First-principles data

Task: estimate the CCSD(T)//ωB97X-D3(BJ) result for MoO2Cl2 + AlH3 → MoH(O)2Cl + AlH2Cl (gas-phase ligand exchange) (remark: not checked against measurements; its basis overbinds saddles with such heavy atoms, so the barrier is probably too low).
Answer: TS enthalpy at 298 K relative to separated reactants (singlet pathway, step 2 of 2) -56.6 kJ mol⁻¹

Q: What does PW6B95-D3(BJ)//ωB97X-D3(BJ) give for RhCl3 + BH3 → RhHCl2 + BH2Cl (gas-phase ligand exchange) (remark: not checked against measurements; a ground state's spin is unsure; part of the path wasn't followed, so the barrier may be higher)?
A: The TS enthalpy at 298 K relative to separated reactants (singlet pathway, step 1 of 2) is -140.2 kJ mol⁻¹.

Task: estimate the PBE0-D3(BJ)//ωB97X-D3(BJ) result for the gas-phase ligand exchange RhF6 + Al(CH3)3 → Rh(CH3)F5 + Al(CH3)2F (remark: not checked against measurements; one step's saddle wasn't found in DFT).
Answer: transition-state enthalpy at 298 K (relative to the separated reactants, quartet path, step 2 of 2) -313.3 kJ/mol

Q: What does PBE0-D3(BJ)//ωB97X-D3(BJ) give for the Rh(CH2CHCH2)2(N(CH3)2) + SiH3CH2CHCH2 product channel of the gas-phase Rh(CH2CHCH2)3 + SiH3N(CH3)2 reaction (remark: not checked against measurements)?
A: The TS enthalpy at 298 K relative to separated reactants (singlet pathway, step 1 of 2) is 117.5 kJ mol⁻¹.

Q: What does r2SCAN-D4//ωB97X-D3(BJ) give for the gas-phase ligand exchange InCl3 + Al(C2H5)3 → In(C2H5)Cl2 + Al(C2H5)2Cl (remark: not checked against measurements; the saddle lies below the separated products; part of the path wasn't followed, so the barrier may be higher)?
A: The enthalpy of activation at 298 K measured from the separated reactants along the singlet path is -120.7 kJ mol⁻¹.

Task: estimate the PW6B95-D3(BJ)//ωB97X-D3(BJ) result for the gas-phase ligand exchange Ir(C2H4)2Cp + AlH3 → IrH(C2H4)2 + AlH2Cp (remark: not checked against measurements; one step's saddle wasn't found in DFT).
Answer: TS enthalpy at 298 K relative to separated reactants (singlet pathway, step 1 of 2) 25.6 kJ mol⁻¹

Task: estimate the r2SCAN-D4//ωB97X-D3(BJ) result for the gas-phase oxygen transfer PtCl2(CO) + N2O → PtOCl2(CO) + N2 (remark: the same calculation in ωB97M-V missed its lab check on activation energies; strong spin-orbit coupling is left out).
Answer: TS enthalpy at 298 K vs. separated reactants (triplet path, step 1 of 2) 158.4 kJ mol⁻¹

Q: What does PW6B95-D3(BJ)//ωB97X-D3(BJ) give for the gas-phase ligand exchange Nb((CH3)3CN)(N(CH3)2)3 + BH3 → NbH((CH3)3CN)(N(CH3)2)2 + BH2N(CH3)2 (remark: not checked against measurements)?
A: The TS enthalpy at 298 K relative to separated reactants (singlet pathway, step 2 of 2) is -96.6 kJ mol⁻¹.

Task: estimate the PBE0-D3(BJ)//ωB97X-D3(BJ) result for the oxidative addition reaction [Rh(acac)] + Si2H6 → [Rh(SiH3)2(acac)] in the gas phase (acac: acetylacetonate) (remark: the same calculation in ωB97M-V missed its lab check on activation energies; a ground state's spin is unsure; one step's saddle wasn't found in DFT).
Answer: TS enthalpy at 298 K relative to separated reactants (singlet pathway, step 2 of 2) -231.7 kJ mol⁻¹

Task: estimate the PBE0-D3(BJ)//ωB97X-D3(BJ) result for the gas-phase ligand exchange Ru(C2H5)Cp(CO)2 + Al(CH3)3 → Ru(CH3)Cp(CO)2 + Al(C2H5)(CH3)2 (remark: not checked against measurements; a lower saddle may exist).
Answer: TS enthalpy at 298 K relative to separated reactants (singlet pathway, step 1 of 2) 110.5 kJ mol⁻¹

Task: estimate the r2SCAN-D4//ωB97X-D3(BJ) result for the gas-phase abstraction RhCl3 + CH3 → RhCl2 + CH3Cl (remark: the same calculation in ωB97M-V missed its lab check on activation energies; a ground state's spin is unsure).
Answer: transition-state enthalpy at 298 K (relative to the separated reactants, doublet path, step 1 of 2) -74.5 kJ/mol

Task: estimate the CCSD(T)//ωB97X-D3(BJ) result for the gas-phase oxidative addition IrCl3 + H2 → IrH2Cl3 (remark: the same calculation in ωB97M-V missed its lab check on activation energies; a lower saddle may exist; strong spin-orbit coupling is left out; its basis overbinds saddles with such heavy atoms, so the barrier is probably too low).
Answer: TS enthalpy at 298 K vs. separated reactants (triplet path, step 2 of 2) -14.5 kJ mol⁻¹

Q: What does ωB97M-V//ωB97X-D3(BJ) give for the gas-phase addition of NH3 to MoO2Cl2 to form Mo(NH2O)(OH)Cl2 (remark: not checked against measurements; spin-contaminated; part of the path wasn't followed, so the barrier may be higher)?
A: The TS enthalpy at 298 K relative to separated reactants (singlet pathway, step 2 of 2) is 295.1 kJ mol⁻¹.

Task: estimate the PBE0-D3(BJ)//ωB97X-D3(BJ) result for the ligand-exchange reaction Ir(acac)(CO)2 + SiH2I2 → IrI(CO)2 + SiH2IOC(CH3)(CHC(CH3)(O)) in the gas phase (acac: acetylacetonate) (remark: not checked against measurements).
Answer: TS enthalpy at 298 K relative to separated reactants (singlet pathway, step 2 of 2) 59.9 kJ mol⁻¹

Task: estimate the r2SCAN-D4//ωB97X-D3(BJ) result for the gas-phase oxidative addition Fe(CO)4 + H2 → FeH2(CO)4 (remark: the same calculation in ωB97M-V missed its lab check on activation energies).
Answer: TS enthalpy at 298 K relative to separated reactants (singlet pathway, step 2 of 2) -71.3 kJ mol⁻¹

Q: What does ωB97M-V//ωB97X-D3(BJ) give for the gas-phase oxidative addition WCp2 + SiH4 → WH(SiH3)Cp2 (remark: this method missed its lab check on activation energies; part of the path wasn't followed, so the barrier may be higher; strong spin-orbit coupling is left out)?
A: The transition-state enthalpy at 298 K (relative to the separated reactants, triplet path) is 43.0 kJ/mol.

Q: What does PW6B95-D3(BJ)//ωB97X-D3(BJ) give for the gas-phase F/N(CH3)2 exchange between MoF6 and Al(N(CH3)2)3 yielding Mo(N(CH3)2)F5 and Al(N(CH3)2)2F (remark: not checked against measurements)?
A: The TS enthalpy at 298 K relative to separated reactants (singlet pathway, step 2 of 2) is -130.4 kJ mol⁻¹.

Task: estimate the PW6B95-D3(BJ)//ωB97X-D3(BJ) result for TiBr4 + BCl3 → TiBr3Cl + BBrCl2 (gas-phase ligand exchange) (remark: not checked against measurements).
Answer: TS enthalpy at 298 K relative to separated reactants (singlet pathway, step 1 of 2) 33.2 kJ mol⁻¹

Task: estimate the PW6B95-D3(BJ)//ωB97X-D3(BJ) result for RhCl(CO)2 + N2H4 → Rh(NH2NH)(CO)2 + HCl (gas-phase protonolysis) (remark: the same calculation in ωB97M-V missed its lab check on activation energies).
Answer: TS enthalpy at 298 K relative to separated reactants (singlet pathway, step 1 of 2) -54.4 kJ mol⁻¹

Q: What does r2SCAN-D4//ωB97X-D3(BJ) give for RuCl4 + BH3 → RuHCl3 + BH2Cl (gas-phase ligand exchange) (remark: not checked against measurements; a ground state's spin is unsure)?
A: The TS enthalpy at 298 K relative to separated reactants (singlet pathway, step 2 of 2) is -104.8 kJ mol⁻¹.

Task: estimate the r2SCAN-D4//ωB97X-D3(BJ) result for the gas-phase F/N(CH3)2 exchange between WF6 and Al(N(CH3)2)3 yielding W(N(CH3)2)F5 and Al(N(CH3)2)2F (remark: not checked against measurements).
Answer: TS enthalpy at 298 K relative to separated reactants (singlet pathway, step 2 of 2) -103.2 kJ mol⁻¹

Task: estimate the PBE0-D3(BJ)//ωB97X-D3(BJ) result for the insertion SiHCl3(g) + SiH2(g) → SiH3SiCl3(g) (remark: the same calculation in ωB97M-V missed its lab check on activation energies; part of the path wasn't followed, so the barrier may be higher).
Answer: TS enthalpy at 298 K relative to separated reactants (singlet pathway, step 2 of 2) -34.7 kJ mol⁻¹

Task: estimate the ωB97M-V//ωB97X-D3(BJ) result for the gas-phase ligand exchange Pt(CH3)2(cod) + AlCl3 → Pt(CH3)(cod)Cl + Al(CH3)Cl2 (cod: 1,5-cyclooctadiene) (remark: not checked against measurements; the saddle lies below the separated products; part of the path wasn't followed, so the barrier may be higher).
Answer: enthalpy of activation at 298 K measured from the separated reactants along the singlet path -67.0 kJ mol⁻¹

Q: What does r2SCAN-D4//ωB97X-D3(BJ) give for the gas-phase abstraction HfI4 + H → HfI3 + HI (remark: the same calculation in ωB97M-V missed its lab check on activation energies; the saddle lies below the separated products; a lower saddle may exist; part of the path wasn't followed, so the barrier may be higher; strong spin-orbit coupling is left out)?
A: The transition-state enthalpy at 298 K (relative to the separated reactants, doublet path) is 35.4 kJ/mol.